Simulation summary

crystal  symmetry  method  remark  result
SrAg2S2  C2/c  r²SCAN  -  ΔHf -1.03 eV atom⁻¹
CrPt12  Im-3  r²SCAN  not the ground state; doubtful  ΔHf -0.01 eV atom⁻¹
RuSn2  Fm-3m  GGA-PBEsol  -  electronic DOS in a window of about ±0.2 eV centered on the Fermi energy 0.822 states/eV per atom; average Fermi velocity 5.093 10⁵ m/s; Hill shear modulus 28.74 GPa; aggregate Young's modulus Y (VRH) 79.76 GPa; c11 159.8 GPa; c12 97.70 GPa
Ta3AgAu2Zn6  Cmmm  r²SCAN  -  electronic DOS in a window of about ±0.4 eV centered on the Fermi energy 0.350 states/eV per atom; Hill shear modulus 54.71 GPa; aggregate Young's modulus Y (VRH) 146.1 GPa; isotropic Poisson ratio (VRH) 0.335; polycrystalline P-wave velocity 4.171 km s⁻¹; transverse elastic wave velocity in the polycrystal 2.076 km s⁻¹